Simulation summary

compound; system; method; remark; result
reaction MoO(acac)2(OH)* → MoO2(acac)2* + H* on Mo(321); acac: acetylacetonate; rev-vdW-DF2; this method puts whole depositions too far uphill; reaction energy (each species adsorbed separately) -0.25 eV
elementary step cyclo[C(CH₂CH₂)CHCHCHCH]* → cyclo[C(CHCH₂)CHCHCHCH]* + H* on the Al/Ru-terminated RuAl(110) surface; -; r²SCAN+rVV10//rev-vdW-DF2; "not checked against measurements; the slab's lower magnetic state isn't used"; reaction energy (each species adsorbed separately) -0.78 eV
the reaction SiH2I2* → SiH2I* + I* on Si-terminated C54-TiSi2(111) precovered with 8.8 Si per nm²; 1.36 nm² cell; r²SCAN+rVV10//rev-vdW-DF2; not checked against measurements; reaction energy (each species adsorbed separately) -0.78 eV
reaction SiH₃Cl* → SiH₃* + Cl* on Si-terminated NiSi₂(111) precovered with 5.2 CH₂CHCH₂ per nm²; 1.15 nm² of surface per periodic cell; r²SCAN+rVV10//rev-vdW-DF2; "not checked against measurements; the surface itself rearranges; the layer has a lower arrangement that the search missed; the search may have missed a lower arrangement of the layer"; reaction energy (each species adsorbed separately) -0.67 eV
F atom transfer from adsorbed MoF₂ to the Si-terminated Mo₅Si₃(110) surface, leaving MoF*; -; RPBE//rev-vdW-DF2; this method puts whole depositions too far uphill; reaction energy (each species adsorbed separately) -0.61 eV
a-SrTiO₃; reaction Sr-O + HF → Sr-F + H-O of one molecule with one Sr-O bond, mean of representative bonds, n = 3; PBE0-D3(BJ) on r²SCAN+rVV10 geometries; "the same calculation in r2SCAN+rVV10 missed its lab check on reaction energies; a learned potential made the glass; the search is unsure in glasses with a metal; at some sites the attacked bond doesn't fully break"; reaction energy (from the free gas and the empty glass, negative if favourable) -0.85 eV
the reaction CH2C* → CHC* + H* on Al-terminated Ni2Al3(10-11); -; rev-vdW-DF2; not checked against measurements; reaction energy (each species adsorbed separately) 0.59 eV
carbon-doped oxide (SiCOH) with one CH3 for every three Si (amorphous Si₃₀C₁₀O₅₅H₃₀ model); reaction Si-O + CH3OH → Si-OCH3 + H-O of one molecule with one Si-O bond, one bond selected for low ETS, r = 1.63 Å, CN(attacked Si) = 4 O, CN(leaving O) = 2 Si, θ(Si–O–Si) = 126°; r²SCAN+rVV10; "this method missed its lab check on reaction energies; the glass is a bond-switching model"; reaction energy (from the free gas and the empty glass, negative if favourable) -0.35 eV
the reaction Pt(CH2CHCH2)2* + O* → Pt(CH2CHCH2)(CH2CCH2)* + OH* on Pt(111); -; RPBE//rev-vdW-DF2; this method puts whole depositions too far uphill; reaction energy (each species adsorbed separately) 0.00 eV
otherwise clean InP(111)A-2×2; "reaction C2H5* → H* + C2H4(g) (β-hydride elimination; the group's β H atom goes to a surface P atom that is bonded to its site) at two bonded surface atoms (In-C2H5 and bare P), cell cross-section 1.80 nm² parallel to the surface"; HSE06-D3(BJ)//r²SCAN+rVV10; not checked against measurements; "reaction energy (to the separated products) 0.87 eV; reaction energy (to the adsorbed products, before desorption) 0.60 eV; desorption energy of the gaseous product 0.27 eV"
F transfer from adsorbed SiF₂I to the Mo/Si-terminated tetragonal MoSi₂(110) surface to give SiFI* and F*; -; r²SCAN+rVV10//rev-vdW-DF2; not checked against measurements; reaction energy (each species adsorbed separately) 0.99 eV
CCOH(ads) → CCO(ads) + H(ads) on the Ir(100) surface; -; RPBE//rev-vdW-DF2; not checked against measurements; reaction energy (each species adsorbed separately) -0.52 eV